Calculated properties

Compound & Space group & Theory & Remark & Heat of formation [eV per atom] \\
\hline
LuB$_2$C$_2$ & I4/mcm, tetragonal & rev-vdW-DF2 & - & -0.45 \\
Y$_2$GaSi$_2$ & P4/mbm, tetragonal & optPBE-vdW & - & -0.68 \\
In$_4$AlSb$_5$ & I$\bar{4}$m2, tetragonal & DFT (LDA) & doubtful: it includes the strain energy of another functional's geometry & -0.08 \\
Sn7Si9 & R3m & PET-OMAD-S (machine-learned potential) & - & 0.16 \\
TlAu$_2$Sb & R$\bar{3}$m, rhombohedral & DFT (r2SCAN) & - & -0.01 \\
MgHgZnTe3 & Pmm2 & DFT (LDA) & doubtful: it includes the strain energy of another functional's geometry & -0.44 \\
CuGa$_3$Bi$_2$Se$_2$ & P$\bar{4}$m2, tetragonal & DFT (LDA) & - & -0.16 \\
PbSc$_2$SnO$_6$ & R3, rhombohedral & DFT (r2SCAN) & - & -2.65 \\
Be2Zn2Se3S & Cm & hybrid DFT (HSE06) & doubtful: it includes the strain energy of another functional's geometry & -0.91 \\
LaAgCuAl$_3$ & P$\bar{6}$m2, hexagonal & DFT (LDA) & doubtful: it includes the strain energy of another functional's geometry & -0.42 \\
CdSnGeZnO$_4$ & Pm, monoclinic & DFT (PBEsol) & - & -1.20 \\
YLiSTe & R$\bar{3}$m, rhombohedral & DFT (PBEsol) & - & -1.58 \\
Y$_4$Ti$_4$Pb$_3$Ge & I4mm, tetragonal & DFT (PBEsol) & - & -0.45 \\
Hf2CSi & P63/mmc & hybrid DFT (HSE06) & - & -0.86 \\
MgTi$_2$Mo & P4/mmm, tetragonal & hybrid DFT (HSE06) & doubtful: it includes the strain energy of another functional's geometry & -0.01 \\
Fe8Co2InSn & I4/mmm & DFT (r2SCAN) & - & 0.08 \\
WNi2Cu & P4/mmm & DFT (PBEsol) & - & -0.01 \\
CaAg$_3$Zn$_2$ & Cmmm, orthorhombic & DFT (LDA) & - & -0.25 \\
Au$_4$SnSb & P4/mmm, tetragonal & DFT (PBEsol) & - & -0.04 \\
Rh$_3$P$_3$I$_5$F & P31m, trigonal & rVV10 & - & -0.64 \\
Ge2Bi2S2Te3 & R3m & OFR2 & doubtful: it includes the strain energy of another functional's geometry & -0.16 \\
Hf2AlC & R3m & RPA@r2SCAN & - & -0.71 \\
Ga5PAs3Sb & Imm2 & LAK & doubtful: it includes the strain energy of another functional's geometry & -0.42 \\
Pt$_2$B & Pnnm, orthorhombic & SG4 & - & -0.24 \\